According to HSE, P_Hf in monoclinic HfO2 (remark: the host's gap may be too narrow; this method missed its lab check) has a (+1/-1) CTL above the VBM of 3.18 eV and a (+1/-1) CTL below the CBM of 2.50 eV.
At the r2SCAN with HSE06 band edges level, Ru_C in zinc blende SiC (remark: less sure for a partly filled d or f shell) shows a (+2/0) CTL above the VBM of 0.76 eV and a (+2/0) CTL below the CBM of 1.47 eV.